Simulation summary

free pair of neutral indium and barium atoms, lowest-energy state found, separate α and β spatial orbitals
functional: scalar-relativistic r2SCAN
remark: spin-contaminated, so the true ground state's may differ
twice the total spin projection (2S_z) at 0.6 Å: 1
twice the total spin projection (2S_z) at 0.9 Å: 1

GaMe3 adsorbed on bare Pd(111), coverage 0.95 per nm², reacted: split into GaCH3 (on Pd) and 2 × CH3 (on Pd), 2 Ga-C bonds opened
functional: r2SCAN+rVV10
remark: this method missed its lab check
reactive adsorption energy from the gas (negative if exothermic): -2.97 eV

amorphous InZnO_x (In/Zn = 1/2), O atom (bonded to 2 In and 1 Zn; 2.49 Å from the defect) at an O vacancy (charge +2; the missing O was bonded to 2 In and 2 Zn; nearest metals In at 2.2 Å, Zn at 2.3 Å, Zn at 2.4 Å, In at 2.6 Å and Zn at 3.4 Å)
functional: LAK on r2SCAN geometries
remark: such values missed their lab check; a learned potential made the glass; includes a lasting rearrangement of the glass
oxygen-17 quadrupolar coupling C_Q: 5.60 MHz

solid Ga2(NEt2)2(tBu)2Cl2, molecular crystal in the P$\bar{1}$ structure, primitive cell of 1 formula unit
functional: rev-vdW-DF2
remark: this method missed its lab check on differences between like compounds; melting and decomposition are ignored; this method overstates metal-organics' vapor pressures, on average over tenfold; a very soft mode may overstate the entropy and pressure; this functional's sublimation energies depend on the pseudopotentials
log10 VP (Pa, 25 °C): -6.3
log10 VP (Pa, 150 °C): 0.6
log10 VP (Pa, 200 °C): 2.4
log10 VP (Pa, 250 °C): 3.8
T$_{sub}$ at a vapor pressure of 1 Torr: 465 K

m-HfO$_{2}$ (100) slab in vacuum (P21/c, 6 cation layers), -1.5% in-plane biaxial strain, unpassivated
functional: HSE06 on r2SCAN+rVV10 geometries
remark: not checked against measurements; the k-mesh can miss a band edge
E$_{ea}$ relative to the bulk conduction-band edge (mean of both sides): 2.85 eV

reaction cyclo[C(CH(CH3)2)CHCHC(CH3)(O)CHCH]* → cymene* + O* on Ru(10-11), cymene: p-cymene
functional: harmonic transition-state theory on RPBE//rev-vdW-DF2
lg(k$_{fwd}$/s⁻¹) at 200 °C: 9.0
lg(k$_{fwd}$/s⁻¹) at 300 °C: 9.7
lg(k$_{fwd}$/s⁻¹) at 400 °C: 10.2
common logarithm of the rate constant of the back reaction in s⁻¹ per site, at 300 °C and unit coverages: -1.1

initially bare Cu(111), then modified (added H: 13.7 per nm²), recoil ejection of Cu from the surface, kick along the outward normal to the Cu atom, which has 9 Cu-Cu and 3 Cu-H bonds to the surface and lies 0.79 Å below the highest atom, 0.66 nm² cell at 0 K, one trajectory after a recoil of 5.653 eV
functional: r2SCAN molecular dynamics
outward z-displacement of Cu at time 130.55 fs: 3.51 angstrom
outward z-displacement of Cu at time 174.55 fs: 4.01 angstrom

HCl* → Cl* + H* on Cl-precovered Ir(111) (6.8 Cl atoms/nm²), slab area 1.03 × 10⁻¹⁴ cm² per cell
functional: harmonic transition-state theory on RPBE//rev-vdW-DF2
common logarithm of the rate constant of the back reaction in s⁻¹ per site, at 300 °C and unit coverages: 6.5